[optB88-vdW//r²SCAN+rVV10] a-SiO2 with a surface OH coverage of 4.1 per nm², reaction Mo(MeCp)(CO)2(NO) → Mo(MeCp)(CO)(NO)* + CO (Mo(MeCp)(CO)2(NO) = dicarbonyl(methylcyclopentadienyl)(nitrosyl)molybdenum) at a full inhibitor layer of (dimethylamino)trimethylsilane (bound by SiMe3(NMe2) + H* → SiC3H9* + C2H7N; 2.8 per nm²), less one molecule per cell,, 1.45 nm² cell (remark: not checked against measurements; one patch of a glass that a learned potential made; the slab has a lower form): final-state energy with products adsorbed, relative to reactants at infinite separation = 0.65 eV, reaction energy including product desorption, relative to the separated reactants = 0.88 eV
[r²SCAN+rVV10] hydroxylated monoclinic HfO2(-111), with 2.3 terminal OH and 2.3 bridging OH per nm², reaction O-H* + Hf(NMe2)4 → O-Hf(NMe2)3* + HNMe2 (Hf(NMe2)4 = tetrakis(dimethylamido)hafnium) at a full inhibitor layer of (dimethylamino)trimethylsilane (bound by SiMe3(NMe2) + H* → SiC3H9* + C2H7N; 3.1 per nm²), less one molecule per cell,, 1.31 nm² cell (remark: not checked against measurements; a surface atom is drawn up, over an unknown barrier; the reference layer relaxed to a lower form): final-state energy with products adsorbed, relative to reactants at infinite separation = -0.46 eV
[r²SCAN+rVV10] TiN(100) (clean surface), reaction C2H5S* → C2H5* + S* at a full inhibitor layer of diethyl disulfide (bound by Et2S2 → 2 C2H5S*; 2.8 per nm²), 1.78 nm² cell (remark: this method missed its lab check on layers' densities and losses; the products may lie far above their lowest places): reaction energy to the adsorbed products = 1.30 eV